Calculated properties

According to r²SCAN+rVV10, one P atom on a suspended h-BN monolayer with a N-centred tetravacancy (the N and its three nearest neighbours removed) (at the deepest site) (remark: bonds of the sheet break open) has a vertical distance from the central plane of the sheet of 0.01 Å, an AIM atomic charge q(P) of 1.97 e, a m_P within the PAW augmentation sphere of 0.02 Bohr magnetons, a nearest-neighbour P(guest)–N(sheet) separation of 1.62 Å, a max. atomic displacement (sheet) of 0.51 Å and a total m_spin of 1 Bohr magnetons. According to r²SCAN+rVV10, one H atom on free-standing graphene with a six-atom hole (one ring) whose 6 rim atoms are replaced by O (where it lands) has a vertical distance from the central plane of the sheet of 1.39 Å, an AIM atomic charge q(H) of 0.07 e, a m_H within the PAW augmentation sphere of 0.02 Bohr magnetons, a nearest-neighbour H(guest)–C(sheet) separation of 1.11 Å, a max. atomic displacement (sheet) of 0.42 Å and a total m_spin of 1 Bohr magnetons. At the r²SCAN+rVV10 level, one Cl atom on free-standing monolayer 1H-MoS2 with two S vacancies, one in each face and as close as they can be (where it lands) shows a vertical distance from the central plane of the sheet of 1.72 Å, an AIM atomic charge q(Cl) of -0.53 e, a m_Cl within the PAW augmentation sphere of 0.00 Bohr magnetons, a nearest-neighbour Cl(guest)–Mo(sheet) separation of 2.43 Å, a max. atomic displacement (sheet) of 0.22 Å and a total m_spin of 1 Bohr magnetons. At the r²SCAN+rVV10 level, one H atom on free-standing pristine monolayer 1H-MoS2 (at the transition state for passing through) shows a vertical distance from the central plane of the sheet of 1.19 Å, an AIM atomic charge q(H) of -0.05 e, a m_H within the PAW augmentation sphere of 0.00 Bohr magnetons, a nearest-neighbour H(guest)–S(sheet) separation of 1.44 Å, a nearest-neighbour H(guest)–Mo(sheet) separation of 2.02 Å and a max. atomic displacement (sheet) of 0.24 Å.